Simulation summary

* polar orthorhombic HfO2 with Ce substituting for 12.5% of the cations, mechanically free, single Hf28Ce4O64 SQS, monodomain, long axis as 1, polarization as 3, sign of P taken from the fluorite reference: r²SCAN+rVV10 (remark: not checked against measurements) piezoelectric constant e33 -1.57 C/m², piezoelectric constant e31 -1.48 C/m², piezoelectric constant e32 -1.38 C/m², piezoelectric constant e15 -0.18 C/m², piezoelectric constant e24 0.64 C/m²
* wurtzite Al0.75Sc0.25N with B on 8.33% of the cation sites, (0001) film at 0% biaxial strain, one quasi-random Al32Sc12B4N48 cell, single domain: r²SCAN+rVV10 (remark: not checked against measurements) piezoelectric constant e33 2.24 C/m², piezoelectric constant e31 -0.60 C/m², piezoelectric constant e15 -0.26 C/m², piezoelectric constant e31,f of a clamped film -1.73 C/m²
* Zn/Ta co-substituted wurtzite GaN with cation-site fractions of 4.17% Zn and 2.08% Ta, zero stress, one Ga45Zn2TaN48 special quasirandom structure (SQS), single-domain: r2SCAN meta-GGA (remark: not checked against measurements) piezoelectric constant e33 0.75 C/m², piezoelectric constant e31 -0.40 C/m², piezoelectric constant e15 -0.27 C/m², piezoelectric constant e31,f of a clamped film -0.59 C/m²
* wurtzite Al0.75Sc0.25N:Be (12.5% of cation sites) with compensating N vacancies (4.17% of N sites), zero stress, one Al30Sc12Be6N46 special quasirandom structure (SQS), single-domain: DFT-LDA (remark: not checked against measurements; functionals disagree widely) piezoelectric constant e33 2.58 C/m²